## TiTaWIr [F-43m]
r2SCAN meta-GGA results
plasma frequency ω_p: 3.17 eV
root mean square (RMS) electron velocity on the Fermi surface: 5.52 ×10⁵ m/s
product of electrical resistivity ρ and carrier mean free path λ: 28.9 ×10⁻¹⁶ Ω m²

## Mn2Ga5 [P4/mbm]
r2SCAN meta-GGA results
absorptive part of the interband relative permittivity at 3 eV: 15
absorptive part of the interband relative permittivity at 5 eV: 13